Simulation summary

Li₅SbO₅ (space group C2/m, No. 12)
functional: DFT-r2SCAN
minimum Li–O interatomic distance: 1.94 Å
minimum Sb–O interatomic distance: 1.97 Å

BiAuOS (space group C2/m, No. 12)
functional: HSE06 + spin-orbit coupling
smallest eigenvalue of the σ/τ tensor at zero doping and 300 K: 0.20 ×10¹⁸ per Ω m s
smallest eigenvalue of the σ/τ tensor at zero doping and 600 K: 0.75 ×10¹⁸ per Ω m s
smallest eigenvalue of the σ/τ tensor at zero doping and 900 K: 1.5 ×10¹⁸ per Ω m s